- α-cristobalite SiO2(101) with 4.9 single silanols per nm², O atom (in a molecule with no bond to the surface; bonded to C; accepting 2 H bonds from O) of intact adsorbed hexafluoroacetylacetone (enol), coverage 0.61 per nm²: PBEsol ΔSCF on r2SCAN+rVV10 geometries (remark: its lab check passed, but had no case like this) core-level O 1s binding energy (from the vacuum level of the adsorbate-free surface, calibrated to one measured line) 538.91 eV, core-level O 1s binding-energy shift (relative to the substrate's own line) 0.96 eV